First-principles data

triclinic CF5NS2 (P-1), at 6 GPa / HSE06+D3 / maximum distance from F to its first-shell neighbors 1.580 angstrom / (V − V0)/V0 -23.57 %
triclinic C18H10F6 (P-1), at 4 GPa / HSE06+D3 / maximum distance from F to its first-shell neighbors 1.345 angstrom / (V − V0)/V0 -16.83 %
Ag2InF5 (Cmcm), +1% biaxial strain in the (010) plane / DFT-r2SCAN / maximum distance from F to its first-shell neighbors 2.429 angstrom
Rb2AgTlF6 (C2/m), -2% uniaxial strain along [100] / DFT-HSE06 / maximum distance from F to its first-shell neighbors 2.452 angstrom / mean ε_trans 0.748 %
orthorhombic F6PaRb (Cmme), at 2.5 GPa / r²SCAN+D3(BJ) / maximum distance from F to its first-shell neighbors 2.630 angstrom / (V − V0)/V0 -13.43 %
PbCl2-type cadmium(II) fluoride, +2% biaxial strain in the (010) plane / DFT-HSE06 / maximum distance from F to its first-shell neighbors 2.347 angstrom / out-of-plane strain normal to (010) -1.611 %
triclinic F2O2Pd (P-1), at 2 GPa / HSE06+D3 / maximum distance from F to its first-shell neighbors 2.103 angstrom / (V − V0)/V0 -6.043 %
orthorhombic Ag2AsF5O (Imm2) / DFT-HSE06 / maximum distance from F to its first-shell neighbors 1.810 angstrom
monoclinic CuF4Na2 (P21/c), +1.2% biaxial strain in the (010) plane / DFT-r2SCAN / maximum distance from F to its first-shell neighbors 1.944 angstrom
monoclinic AsFO (P21), +1% biaxial strain in the (010) plane / rev-vdW-DF2 / maximum distance from F to its first-shell neighbors 1.823 angstrom / out-of-plane strain normal to (010) -0.545 %
C6FI2N3O6 (C2), -1% uniaxial strain along [001] / HSE06+D3 / maximum distance from F to its first-shell neighbors 1.315 angstrom / mean ε_trans 0.334 %